r2SCAN+U+rVV10 run on tetragonal perovskite KCrF3 finished: magnetic moment per atom = 0.00 μB per atom